Within r2SCAN ΔSCF on r2SCAN+rVV10 geometries, an O atom (bonded to C, and to Hf of the surface) of intact adsorbed acetylacetone (enol) on hydroxylated monoclinic HfO$_2$(001) surface (7.6 bridging OH/nm²) (θ = 0.95 nm⁻²) (remark: its lab check passed, but had no case like this; at best metastable, as a reacted form is lower) is found to have a core-level O 1s binding energy (from the vacuum level of the adsorbate-free surface, calibrated to one measured line) of 536.94 eV, a core-level O 1s binding-energy shift (relative to the substrate's own line) of 1.64 eV, an initial-state part of the O 1s shift (relative to the substrate's own line) of 0.96 eV and a final-state (screening) part of the O 1s shift (relative to the substrate's own line) of 0.68 eV.
An O atom (in C5CrO5; bonded to C; 5.4 Å above the adsorbate-free surface's top heavy atom) of the adsorbed product of the step Cr(CO)6 → Cr(CO)5* + CO on hydroxylated α-Al$_2$O$_3$(0001) slab carrying 15.3 bridging OH groups per square nanometer of surface (θ = 0.73 nm⁻²) was studied in r2SCAN ΔSCF on r2SCAN+rVV10 geometries (remark: its lab check passed, but had no case like this; the product may have lower forms), where its core-level O 1s binding energy (from the vacuum level of the adsorbate-free surface, calibrated to one measured line) equals 537.36 eV, its core-level O 1s binding-energy shift (relative to the substrate's own line) equals 3.12 eV, its initial-state part of the O 1s shift (relative to the substrate's own line) equals 3.04 eV and its final-state (screening) part of the O 1s shift (relative to the substrate's own line) equals 0.08 eV.
An O atom (in C4H10AlO3; bonded to O and C) of the adsorbed product of the step O-AlEt2* + O3 → O-AlEt(OOOEt)* (earlier: AlEt3 monomer binds at O-H and loses Et as C2H6) on α-cristobalite SiO$_2$(101) with 4.9 Q³ silanols/nm² (θ = 0.61 nm⁻²) was studied in r2SCAN ΔSCF on r2SCAN+rVV10 geometries (remark: its lab check passed, but had no case like this; the product may have lower forms), where its core-level O 1s binding energy (from the vacuum level of the adsorbate-free surface, calibrated to one measured line) equals 538.75 eV, its core-level O 1s binding-energy shift (relative to the substrate's own line) equals 0.77 eV, its initial-state part of the O 1s shift (relative to the substrate's own line) equals 1.17 eV and its final-state (screening) part of the O 1s shift (relative to the substrate's own line) equals -0.40 eV.